## Nb4Pt (space group Fmmm)
r2SCAN results
remark: without LO-TO splitting
ω_max(Γ): 208 cm^-1

## niobium gallium carbide MAX phase (space group P6_3/mmc), under biaxial strain of +0.75% in the (0001) plane
MACE-MPA-0 (machine-learned potential) results
remark: without LO-TO splitting
ω_max(Γ): 499 cm^-1

## In2Ga2As3Sb (space group P3m1)
PET-OMat-S (machine-learned potential) results
remark: without LO-TO splitting
ω_max(Γ): 233 cm^-1

## ScZrSi2P2 (space group P4mm)
PBEsol results
remark: without LO-TO splitting
ω_max(Γ): 353 cm^-1